DFT results

Q: What does r2SCAN+U give for MgMnV2O6 in C2/c?
A: The E_VBM − E_VBM(opposite spin) is 2.69 eV and the opposite-spin conduction band edge above the CBM is 0.92 eV.

Task: estimate the r2SCAN+U result for NbVO4 in I4_1/a.
Answer: E_VBM − E_VBM(opposite spin) 1.82 eV and opposite-spin conduction band edge above the CBM 0.31 eV

Q: What does r2SCAN+U give for rhabdophane-type CePO4?
A: The E_VBM − E_VBM(opposite spin) is 0.02 eV and the opposite-spin conduction band edge above the CBM is 0.06 eV.

Q: What does r2SCAN+U give for Pb2MnV2O8(OH) in P2_1/m?
A: The E_VBM − E_VBM(opposite spin) is 0.66 eV and the opposite-spin conduction band edge above the CBM is 1.27 eV.

Q: What does r²SCAN give for Sr2Ca2IrO6 in C2?
A: The E_VBM − E_VBM(opposite spin) is 0.20 eV and the opposite-spin conduction band edge above the CBM is 2.84 eV.

Task: estimate the r2SCAN+U result for ZnCrF5 in P2_1/c.
Answer: E_VBM − E_VBM(opposite spin) 1.56 eV and opposite-spin conduction band edge above the CBM 1.11 eV

Q: What does r2SCAN+U give for InPu2Br6 in P-31m?
A: The E_VBM − E_VBM(opposite spin) is 2.18 eV and the opposite-spin conduction band edge above the CBM is 1.48 eV.

Q: What does r2SCAN+rVV10 give for Cs2NaGdI6 in Fm-3m?
A: The E_VBM − E_VBM(opposite spin) is 0.01 eV and the opposite-spin conduction band edge above the CBM is 0.71 eV.

Task: estimate the r2SCAN+U result for Li2CeYF8 in I-4.
Answer: E_VBM − E_VBM(opposite spin) 4.55 eV and opposite-spin conduction band edge above the CBM 0.87 eV

Q: What does r2SCAN+U give for ZnNiCoO(PO4)2 in Pnma?
A: The E_VBM − E_VBM(opposite spin) is 0.23 eV and the opposite-spin conduction band edge above the CBM is 0.69 eV.

Task: estimate the r2SCAN+U result for LaMoO4 in I4_1/a.
Answer: E_VBM − E_VBM(opposite spin) 2.55 eV and opposite-spin conduction band edge above the CBM 0.45 eV

Q: What does r2SCAN+rVV10 give for TlNpS2F in P2_1/m?
A: The E_VBM − E_VBM(opposite spin) is 0.46 eV and the opposite-spin conduction band edge above the CBM is 0.80 eV.